{"compound": "Cs2NaSnOF5", "space_group": "#107", "method": "DFT (r2SCAN)", "electron DOS effective mass [m0]": 0.57, "electron effective density of states (Nc) at 300 K [cm⁻³]": 1.1e+19, "ΔE to next CB [eV]": 2.85, "effective mass of holes [m0]": 2.4, "m_h* (DOS) [m0]": 15, "VB effective density of states at 300 K [cm⁻³]": 1.4e+21}
{"compound": "CsEu(BH4)3", "space_group": "#18", "method": "DFT (r2SCAN)", "electron DOS effective mass [m0]": 0.62, "electron effective density of states (Nc) at 300 K [cm⁻³]": 1.2e+19, "splitting between the lowest CB and the next like-spin CB [eV]": 0.31, "energy offset to the CBM of the other spin channel [eV]": 0.42, "m_h* (DOS) [m0]": 39, "VB effective density of states at 300 K [cm⁻³]": 6.1e+21}
{"compound": "C11H13Br2N3Ni", "space_group": "#2", "method": "r²SCAN+rVV10", "electron DOS effective mass [m0]": 20, "electron effective density of states (Nc) at 300 K [cm⁻³]": 2.3e+21, "splitting between the lowest CB and the next like-spin CB [eV]": 0.01, "m_h* (DOS) [m0]": 13, "VB effective density of states at 300 K [cm⁻³]": 1.1e+21, "E(VB) − E(VB−1) in the spin channel of the valence-band maximum [eV]": 0.02}
{"compound": "CuMgO2", "space_group": "#11", "method": "DFT (r2SCAN)", "electron DOS effective mass [m0]": 12, "electron effective density of states (Nc) at 300 K [cm⁻³]": 1.1e+21, "splitting between the lowest CB and the next like-spin CB [eV]": 0.00, "effective mass of holes [m0]": 5.8, "m_h* (DOS) [m0]": 8.6, "VB effective density of states at 300 K [cm⁻³]": 6.4e+20}